| Compound | Space group | Case | Functional | Remark | Lowest plasmon excitation energy (polarization-averaged or polarized along the best-conducting direction) [eV] |
|---|---|---|---|---|---|
| La5Sn2Bi2 | #64 | wavelength: 633, thickness: 10 | PBEsol, for the best-conducting or the mean polarisation | above a zero of ε1 at 0.63 eV that is too damped to count | 12.20 |
| Nb3Mo3AlSn | #146 | - | r2SCAN+rVV10, for the best-conducting or the mean polarisation | above a zero of ε1 at 1.59 eV that is too damped to count | 20.29 |
| Dy4SnTe3 | #139 | - | r2SCAN+rVV10, for the best-conducting or the mean polarisation | above a zero of ε1 at 1.35 eV that is too damped to count | 15.95 |
| Ta2Te | P4/nmm | - | r2SCAN+rVV10, for the best-conducting or the mean polarisation | above a zero of ε1 at 0.69 eV that is too damped to count | 20.66 |